Formula  Symmetry  Method  E_form [eV per atom]
Ta2Ba3Se9  P21/c, No. 14  r2SCANh  -1.55